formula, case, functional, remark, Bader partial charge on the reacting N atom in the transition-state structure [e], Bader partial charge on the reacting H atom in the transition-state structure [e], Bader partial charge on the reacting Ru atom in the transition-state structure [e], Bader partial charge on the reacting C atom in the transition-state structure [e]
a-Si3N4 with 4.3 NH2/nm² and 4.3 NH/nm², "reaction N-H* + RuCpEt(CO)2 → N-RuEt(CO)2* + CpH (RuCpEt(CO)2 = dicarbonyl(cyclopentadienyl)(ethyl)ruthenium) at a full inhibitor layer of acetic acid (bound by AcOH + NH2* → C2H3O2* + NH3; 4.3 per nm²), lateral cell area: 1.16 nm²", r2SCAN+rVV10, one patch of a glass that a learned potential made; the slab has a lower form, -2.00, 0.35, 0.94, -0.17